Q: What does PBEsol (partly with r2SCAN force constants) + T-matrix and Boltzmann transport give for tantalum at the silicon position in zinc-blende GeSi (F4̄3m, cubic) (ordered model, charge +1, Ta relaxed off the site, like an interstitial beside a vacancy, no free-carrier scattering) (remark: the same calculation in r2SCAN missed its lab check on dopants that give free carriers; rough, as it's largely extrapolated to long waves; from a small supercell, whose images affect the defect strongly; the real, disordered material conducts heat much less well; the force constants are rough)?
A: The lattice thermal conductivity at 300 K for a defect concentration of 1 × 10²¹ cm⁻³ is 8.63 W m⁻¹ K⁻¹.

Q: What does HSE06 (partly with r2SCAN force constants) + T-matrix and Boltzmann transport give for phosphorus at the nitrogen position in beta-trisilicon tetranitride (6h N site, charge +1, 1 unpaired electron, no free-carrier scattering, 1e20 defects/cm³, averaged over directions) (remark: the same calculation in r2SCAN missed its lab check on dopants that give free carriers; the defect's scattering is probably a little low; leaves out scattering by the defect's spin or reorientation; this method makes the pure crystal's conductivity far too high)?
A: The phonon thermal conductivity k_ph at 300 K for a Casimir length of 20 nm is 18.0 W m⁻¹ K⁻¹, the phonon thermal conductivity k_ph at 300 K for a Casimir length of 100 nm is 33.3 W m⁻¹ K⁻¹ and the phonon thermal conductivity k_ph at 300 K for a Casimir length of 1000 nm is 50.7 W m⁻¹ K⁻¹.